cubic copper in Fm-3m, #225, cleavage fracture on (100) planes, split where the atomic layer spacing is 1.79 Å by r2SCAN => traction (at a rigid opening of 0.15 Å) 12.4 GPa, traction (at a rigid opening of 0.3 Å) 19.5 GPa, traction (at a rigid opening of 0.45 Å) 22.8 GPa, traction (at a rigid opening of 0.6 Å) 23.6 GPa, traction (at a rigid opening of 0.8 Å) 21.9 GPa, traction (at a rigid opening of 1.05 Å) 18.3 GPa